First-principles data

With r²SCAN, we obtain for Ag₄Cu₅ (No. 139) a small-sphere absorption in water over the 400–700 nm range of 30 μm²/μm³ and a small-sphere absorption in water over the 700–1350 nm range of 1.0 μm²/μm³.

Calculations on Al₆LaCa₂ (No. 191) with r²SCAN yield a small-sphere absorption in water over the 400–700 nm range of 16 μm²/μm³ and a small-sphere absorption in water over the 700–1350 nm range of 5.7 μm²/μm³.

Calculations on AuPt₂MgO₆ (No. 65) with r²SCAN yield a small-sphere absorption in water over the 400–700 nm range of 4.3 μm²/μm³ and a small-sphere absorption in water over the 700–1350 nm range of 5.1 μm²/μm³.

Calculations on GaNi₉Sb₂ (No. 123) with r²SCAN yield a small-sphere absorption in water over the 400–700 nm range of 20 μm²/μm³ and a small-sphere absorption in water over the 700–1350 nm range of 2.9 μm²/μm³.

Calculations on IrRhCoTi (No. 47) with r²SCAN yield a small-sphere absorption in water over the 400–700 nm range of 6.5 μm²/μm³ and a small-sphere absorption in water over the 700–1350 nm range of 3.5 μm²/μm³.

Calculations on Al₄Ta₅ (No. 193) with r²SCAN yield a small-sphere absorption in water over the 400–700 nm range of 13 μm²/μm³ and a small-sphere absorption in water over the 700–1350 nm range of 4.6 μm²/μm³.

With r²SCAN, we obtain for Ga₇Au₄Mg₃ (No. 12) a small-sphere absorption in water over the 400–700 nm range of 8.8 μm²/μm³ and a small-sphere absorption in water over the 700–1350 nm range of 2.5 μm²/μm³.

With r²SCAN, we obtain for Co3GeSi2 (P6/mmm) a small-sphere absorption in water over the 400–700 nm range of 20 μm²/μm³ and a small-sphere absorption in water over the 700–1350 nm range of 2.7 μm²/μm³.

With r²SCAN, we obtain for Zn₅Mg₇Y (No. 44) a small-sphere absorption in water over the 400–700 nm range of 8.9 μm²/μm³ and a small-sphere absorption in water over the 700–1350 nm range of 2.8 μm²/μm³.

Calculations on TiHfN (No. 12) with r²SCAN yield a small-sphere absorption in water over the 400–700 nm range of 16 μm²/μm³ and a small-sphere absorption in water over the 700–1350 nm range of 6.5 μm²/μm³.

Calculations on MoTi₂P₂ (No. 127) with r²SCAN yield a small-sphere absorption in water over the 400–700 nm range of 16 μm²/μm³ and a small-sphere absorption in water over the 700–1350 nm range of 4.4 μm²/μm³.

With r²SCAN, we obtain for CaNi5Si3 (Cmcm) a small-sphere absorption in water over the 400–700 nm range of 21 μm²/μm³ and a small-sphere absorption in water over the 700–1350 nm range of 5.0 μm²/μm³.

With r²SCAN, we obtain for MgAu3 (Cmcm) a small-sphere absorption in water over the 400–700 nm range of 25 μm²/μm³ and a small-sphere absorption in water over the 700–1350 nm range of 1.8 μm²/μm³.

Calculations on In₅ZnHf₆ (No. 65) with r²SCAN yield a small-sphere absorption in water over the 400–700 nm range of 14 μm²/μm³ and a small-sphere absorption in water over the 700–1350 nm range of 7.3 μm²/μm³.

With r²SCAN, we obtain for RhMg₃Sc₄ (No. 123) a small-sphere absorption in water over the 400–700 nm range of 24 μm²/μm³ and a small-sphere absorption in water over the 700–1350 nm range of 7.3 μm²/μm³.

Calculations on Rh₅NbHf₆ (No. 71) with r²SCAN yield a small-sphere absorption in water over the 400–700 nm range of 16 μm²/μm³ and a small-sphere absorption in water over the 700–1350 nm range of 4.6 μm²/μm³.